Simulation summary

[r2SCAN+rVV10 shifted to the HSE06 gap] Ag₃CuCl₄ (No. 121): zero-frequency electronic refractive index = 2.08, optical dielectric constant = 4.31, index of refraction n for 589 nm light = 2.19, Δn (long-wavelength limit) = 0.182, Δn(589 nm) = 0.143, direct absorption onset at α = 1 μm⁻¹ = 2.40 eV
[r2SCAN shifted to the HSE06 gap] RbLiNp2S4 (Cmcm): zero-frequency electronic refractive index = 2.46, optical dielectric constant = 6.07, index of refraction n for 589 nm light = 2.66, Δn (long-wavelength limit) = 0.264, Δn(589 nm) = 0.126, direct absorption onset at α = 1 μm⁻¹ = 1.24 eV
[r2SCAN+rVV10 shifted to the HSE06 gap] Cs₂GeSe₄ (No. 12): zero-frequency electronic refractive index = 2.18, optical dielectric constant = 4.76, index of refraction n for 589 nm light = 2.34, Δn (long-wavelength limit) = 0.279, Δn(589 nm) = 0.331, direct absorption onset at α = 1 μm⁻¹ = 2.71 eV
[r2SCAN+rVV10 shifted to the HSE06 gap] AgGa₅Te₈ (No. 5): zero-frequency electronic refractive index = 3.12, optical dielectric constant = 9.73, index of refraction n for 589 nm light = 3.82, Δn (long-wavelength limit) = 0.058, Δn(589 nm) = 0.051, direct absorption onset at α = 1 μm⁻¹ = 1.55 eV
[r2SCAN shifted to the HSE06 gap] CdZnS₂ (No. 33): zero-frequency electronic refractive index = 2.28, optical dielectric constant = 5.22, index of refraction n for 589 nm light = 2.40, Δn (long-wavelength limit) = 0.019, Δn(589 nm) = 0.022, direct absorption onset at α = 1 μm⁻¹ = 2.73 eV
[r2SCAN+rVV10 shifted to the HSE06 gap] C20H32O6 (C2): zero-frequency electronic refractive index = 1.60, optical dielectric constant = 2.55, index of refraction n for 589 nm light = 1.61, Δn (long-wavelength limit) = 0.117, Δn(589 nm) = 0.131, Abbe number = 49
[r2SCAN+rVV10 shifted to the HSE06 gap] InGaThCl₆ (No. 163): zero-frequency electronic refractive index = 1.87, optical dielectric constant = 3.48, index of refraction n for 589 nm light = 1.92, Δn (long-wavelength limit) = 0.059, Δn(589 nm) = 0.064, Abbe number = 23
[r2SCAN+U shifted to the HSE06 gap] Li₂CrTc₃O₈ (No. 160): zero-frequency electronic refractive index = 3.06, optical dielectric constant = 9.35, index of refraction n for 589 nm light = 2.71, Δn (long-wavelength limit) = 0.858, Δn(589 nm) = 0.506, direct absorption onset at α = 1 μm⁻¹ = 0.95 eV
[r2SCAN shifted to the HSE06 gap] mercury pyroantimonate pyrochlore: zero-frequency electronic refractive index = 2.13, optical dielectric constant = 4.53, index of refraction n for 589 nm light = 2.23, direct absorption onset at α = 1 μm⁻¹ = 2.69 eV, calculated onset–gap separation (E_onset − E_gap) = 1.21 eV, direct absorption onset at α = 10 μm⁻¹ = 3.54 eV
[r2SCAN shifted to the HSE06 gap] MgAlO(PO4) (P21/c): zero-frequency electronic refractive index = 1.54, optical dielectric constant = 2.36, index of refraction n for 589 nm light = 1.55, Δn (long-wavelength limit) = 0.004, Δn(589 nm) = 0.004, Abbe number = 84
[r2SCAN shifted to the HSE06 gap] Rb₄CaNp₃O₁₂ (No. 229): zero-frequency electronic refractive index = 2.02, optical dielectric constant = 4.09, index of refraction n for 589 nm light = 2.08, Abbe number = 22, direct absorption onset at α = 1 μm⁻¹ = 4.20 eV, calculated onset–gap separation (E_onset − E_gap) = 0.62 eV
[r2SCAN shifted to the HSE06 gap] ZnTe2O5 (Pbcn): zero-frequency electronic refractive index = 2.13, optical dielectric constant = 4.52, index of refraction n for 589 nm light = 2.21, Δn (long-wavelength limit) = 0.063, Δn(589 nm) = 0.078, Abbe number = 19
[r2SCAN shifted to the HSE06 gap] LiAgPd₂F₆ (No. 146): zero-frequency electronic refractive index = 1.83, optical dielectric constant = 3.36, index of refraction n for 589 nm light = 1.92, Δn (long-wavelength limit) = 0.026, Δn(589 nm) = 0.033, Abbe number = 12
[r2SCAN+rVV10 shifted to the HSE06 gap] FrB₃H₈ (No. 63): zero-frequency electronic refractive index = 1.65, optical dielectric constant = 2.72, index of refraction n for 589 nm light = 1.67, Δn (long-wavelength limit) = 0.065, Δn(589 nm) = 0.070, Abbe number = 50
[r2SCAN shifted to the HSE06 gap with spin–orbit coupling] K2Pb2Ti2O7 (P-3): zero-frequency electronic refractive index = 1.94, optical dielectric constant = 3.76, index of refraction n for 589 nm light = 2.00, Δn (long-wavelength limit) = 0.099, Δn(589 nm) = 0.119, Abbe number = 21
[r2SCAN shifted to the HSE06 gap] LiTl₄F₅ (No. 87): zero-frequency electronic refractive index = 2.06, optical dielectric constant = 4.26, index of refraction n for 589 nm light = 2.16, Δn (long-wavelength limit) = 0.037, Δn(589 nm) = 0.046, Abbe number = 15